Computed values

Compound, Symmetry, Method, Energy gain upon hole self-trapping [eV], Depth of the hole polaron level [eV]
monoclinic BeGeCl4, "P21/m, No. 11", r2SCAN+rVV10, 0.66, 2.05
NASICON-type Na3Sc2(PO4)3, "C2/c, No. 15", DFT-r2SCAN, 0.82, 2.43
cubic BaZrO3, "Pm-3m, No. 221", DFT-r2SCAN, 0.35, 1.35
monoclinic Sn2WO5, "C2/m, No. 12", r2SCAN+rVV10, 0.40, 1.33